DFT results

Q: What does HSE06-D3(BJ)//r2SCAN+rVV10 give for the etch step (*CH2)SiF3 + HF(g) → *CH3 + SiF4(g) (HF breaking the last Si-C back bond) on α-cristobalite SiO2 cut along the (101) plane and hydroxylated to 4.9 Q³ Si–OH groups per nm² (1.63 nm² supercell) (remark: r2SCAN+rVV10 missed its lab check on barriers)?
A: The E_act (adsorbed reactants → TS) is 2.00 eV, the ΔETS vs. isolated reactants is 1.42 eV and the reverse barrier height measured from the adsorbed product state is 2.56 eV.